| Formula | Case | Theory | Remark | Core-level Mo 3d5/2 binding energy (from the Fermi level, calibrated to one measured line) [eV] | Core-level Mo 3d5/2 binding-energy shift (relative to the substrate's own line) [eV] |
|---|---|---|---|---|---|
| bare Mo(110) | surface Mo atom (bonded to 10 Mo, and to O of the adsorbate; 0.1 Å above the adsorbate-free surface's top heavy atom; one of 2 alike) beside intact adsorbed tricarbonyl(2,3-dimethylbutadiene)ruthenium, coverage 0.89 per nm² | RPBE ΔSCF on r2SCAN+rVV10 geometries | its lab check passed, but had no case like this; at best metastable, as a reacted form is lower | 227.83 | -0.06 |